First-principles data

- RuPt3 (space group Pm-3m): r2SCAN volume 14.9 Å³/atom